Crystal	Symmetry	Theory	Result
Cu10In4Ga5AlS20	P1	r2SCAN meta-GGA	shear modulus G 33 GPa; elastic modulus 88 GPa
CrAgAl2	Pmma	r2SCAN meta-GGA	mass density 5.73 g cm⁻³; energy relative to competing phases 53 meV/atom; cohesive energy 3.50 eV per atom; DOS at the Fermi level 0.23 per eV per atom
Ag4CdFe2SnO8	C2/m	HSE06 hybrid DFT	formation energy from the elements -1.0 eV per atom
InZrN	Pnma	r2SCAN meta-GGA	mass density 6.09 g cm⁻³; energy relative to competing phases 679 meV/atom; cohesive energy 4.92 eV per atom; DOS at the Fermi level 0.34 per eV per atom
Sr3WP4	R3c	r2SCAN meta-GGA	mass density 4.48 g cm⁻³; energy relative to competing phases 109 meV/atom; cohesive energy 4.30 eV per atom
Rb2Ni2O5	C2	r2SCAN+U	calculated lowest direct bandgap 0.90 eV
TaSi	Cmme	r2SCAN meta-GGA	mass density 11.29 g cm⁻³; energy relative to competing phases 360 meV/atom; cohesive energy 6.53 eV per atom; DOS at the Fermi level 0.58 per eV per atom
LaGa2P3	Imm2	r2SCAN+rVV10	volume per atom 23 Å³ per atom
CaNiMoO4(O2)	Pc	r2SCAN+U	volume per atom 12 Å³ per atom
ScVN2	P63/mmc	r2SCAN meta-GGA	formation energy from the elements -1.7 eV per atom
Tl3GaSb4	P-43m	r2SCAN+rVV10	volume per atom 35 Å³ per atom
BaCa2LaMnFeNb2O12	Cc	r2SCAN meta-GGA	magnetic moment 0.0 μB per atom